First-principles data

At the RPBE level, F at the Σ9 (114)[1-10] symmetric tilt grain boundary in fcc Cu (0.92 solute atoms per nm²) (remark: the same calculation in r2SCAN missed its lab check; a lower structure may exist) shows a solute segregation energy from its most stable site in bulk Cu to the most favourable segregation site (negative for exothermic segregation) of -0.40 eV.